Simulation summary

Within PBEsol on HSE06 geometries, a Zr-site vacancy in zircon (ZrSiO<sub>4</sub>) (charge -1, spin 1/2, about C1 symmetry, nucleus: O with 1 Si at 1.63 Å and 2 Zr at 2.13 to 2.34 Å, 2.76 Å from the atom with the most spin) (remark: this charge is never the stable one; the state is in doubt) is found to have an isotropic ¹⁷O hyperfine coupling a of -4.33 MHz, an axial ¹⁷O hyperfine coupling b (A∥ = a + 2b) of -7.92 MHz and a net spin on the atom (in its Voronoi cell) of 0.048 electrons.